Calculated properties

Rb2Co2O5 in R-3m by r²SCAN+U → energy of formation -1.19 eV per atom